First-principles data

Rh1 Sn1 Y2 in P2_1/m | r2SCAN+D3(BJ) | theoretical bandgap energy 0.00 eV